r2SCAN with semicore states run on a-Ga-Zn-O (cation ratio Ga:Zn = 1:1), 36 Ga atoms, defect-free, quenched sample 7 (remark: such values missed their lab check; a learned potential made the glass) finished: average magnitude of the ⁷¹Ga quadrupole coupling constant C_Q over all Ga atoms = 18.0 MHz, site-averaged magnitude of the ⁷¹Ga NMR quadrupolar coupling C_Q (31 sites with 4 O in the first coordination shell) = 18.0 MHz, site-averaged magnitude of the ⁷¹Ga NMR quadrupolar coupling C_Q (4 sites with 5 O in the first coordination shell) = 18.9 MHz
r2SCAN with semicore states run on amorphous multicomponent oxide with In, Ga and Zn cations in a mole ratio of 3:2:1, 24 Ga atoms, defect-free, quenched sample 4 (remark: such values missed their lab check; a learned potential made the glass) finished: average magnitude of the ⁷¹Ga quadrupole coupling constant C_Q over all Ga atoms = 19.4 MHz, site-averaged magnitude of the ⁷¹Ga NMR quadrupolar coupling C_Q (14 sites with 4 O in the first coordination shell) = 16.4 MHz, site-averaged magnitude of the ⁷¹Ga NMR quadrupolar coupling C_Q (10 sites with 5 O in the first coordination shell) = 23.5 MHz
LAK on r2SCAN geometries run on a-In-Ga-O (cation ratio In:Ga = 2:1), 24 Ga atoms, defect-free, quenched sample 6 (remark: such values missed their lab check; a learned potential made the glass) finished: average magnitude of the ⁷¹Ga quadrupole coupling constant C_Q over all Ga atoms = 16.9 MHz, site-averaged magnitude of the ⁷¹Ga NMR quadrupolar coupling C_Q (11 sites with 4 O in the first coordination shell) = 18.5 MHz, site-averaged magnitude of the ⁷¹Ga NMR quadrupolar coupling C_Q (12 sites with 5 O in the first coordination shell) = 15.4 MHz
r2SCAN with semicore states run on amorphous multicomponent oxide with In, Ga and Zn cations in a mole ratio of 2:1:2, 14 Ga atoms, defect-free, quenched sample 7 (remark: such values missed their lab check; a learned potential made the glass) finished: average magnitude of the ⁷¹Ga quadrupole coupling constant C_Q over all Ga atoms = 17.4 MHz, site-averaged magnitude of the ⁷¹Ga NMR quadrupolar coupling C_Q (7 sites with 4 O in the first coordination shell) = 16.9 MHz, site-averaged magnitude of the ⁷¹Ga NMR quadrupolar coupling C_Q (7 sites with 5 O in the first coordination shell) = 17.8 MHz
r2SCAN with semicore states run on amorphous multicomponent oxide with In, Ga and Zn cations in a mole ratio of 2:3:1, 36 Ga atoms, defect-free, quenched sample 5 (remark: such values missed their lab check; a learned potential made the glass) finished: average magnitude of the ⁷¹Ga quadrupole coupling constant C_Q over all Ga atoms = 16.1 MHz, site-averaged magnitude of the ⁷¹Ga NMR quadrupolar coupling C_Q (23 sites with 4 O in the first coordination shell) = 15.9 MHz, site-averaged magnitude of the ⁷¹Ga NMR quadrupolar coupling C_Q (13 sites with 5 O in the first coordination shell) = 16.3 MHz
r2SCAN with semicore states run on amorphous In-Ga oxide (In:Ga = 1:1), 36 Ga atoms, defect-free, quenched sample 6 (remark: such values missed their lab check; a learned potential made the glass) finished: average magnitude of the ⁷¹Ga quadrupole coupling constant C_Q over all Ga atoms = 19.1 MHz, site-averaged magnitude of the ⁷¹Ga NMR quadrupolar coupling C_Q (17 sites with 4 O in the first coordination shell) = 18.4 MHz, site-averaged magnitude of the ⁷¹Ga NMR quadrupolar coupling C_Q (17 sites with 5 O in the first coordination shell) = 19.6 MHz